Relaxed structures from a DFT study of the gas-phase oxygen transfer Rh(Me-amd)(CO)2 + N2O → RhO(Me-amd)(CO)2 + N2; Me-amd: N,N'-dimethylacetamidinate

They can include metastable forms and fragments. Learned potentials proposed many of the starting structures.

A free molecule (6 C, 9 H, 2 N, 3 O and 1 Rh atoms, singlet), relaxed in ωB97X-D3(BJ):
21
pbc="F F F"
Rh 0.826 1.421 -0.581
C -1.899 1.359 1.156
H -1.427 2.242 1.617
H -2.768 1.701 0.568
H -2.257 0.696 1.959
N -0.918 0.729 0.313
C -0.552 -0.529 0.275
C -1.185 -1.67 1.021
H -2.176 -1.396 1.403
H -1.29 -2.544 0.363
H -0.549 -1.962 1.872
N 0.517 -0.669 -0.519
C 1.414 -1.796 -0.492
H 0.863 -2.752 -0.466
H 2.1 -1.771 0.376
H 2.028 -1.796 -1.405
C 2.642 1.891 -1.047
O 3.715 2.181 -1.261
C 0.182 1.066 -2.391
O -0.267 0.92 -3.423
O 1.001 2.677 0.661

A free molecule (6 C, 9 H, 2 N, 3 O and 1 Rh atoms, triplet), relaxed in ωB97X-D3(BJ):
21
pbc="F F F"
Rh 1.537 -0.841 0.513
C -0.052 0.121 -2.42
H -1.081 0.094 -2.82
H 0.546 -0.582 -3.018
H 0.357 1.134 -2.585
N 0.004 -0.275 -1.034
C -0.712 0.265 -0.076
C -1.816 1.266 -0.272
H -1.441 2.272 -0.022
H -2.664 1.048 0.393
H -2.172 1.277 -1.31
N -0.315 -0.145 1.134
C -0.659 0.549 2.355
H -1.745 0.73 2.426
H -0.136 1.518 2.449
H -0.373 -0.073 3.216
C 0.806 -2.636 0.574
O 0.312 -3.655 0.645
C 3.228 -1.356 -0.246
O 4.215 -1.632 -0.732
O 2.163 0.921 0.83
